Computed values

Task: estimate the HSE06 on r²SCAN geometries result for an O atom (neighbours Ga at 1.96 Å (which has 5 O), In at 2.16 Å (5 O), In at 2.19 Å (6 O), In at 2.21 Å (4 O); 2.52 Å from the defect) at an O vacancy holding one H (charge +1; as H on metal; the missing O was bonded to 3 Ga; nearest metals Ga at 1.6 Å, Ga at 2.1 Å, Ga at 2.7 Å, Ga at 2.8 Å and In at 3.3 Å) in InGaZnO4 quenched into the amorphous state at 3 K ps⁻¹ (remark: such values missed their lab check; a learned potential made the glass; includes a lasting rearrangement of the glass; the sign means little, as η is near 1).
Answer: oxygen-17 quadrupolar coupling C_Q -1.90 MHz and asymmetry parameter η of the electric field gradient tensor 0.94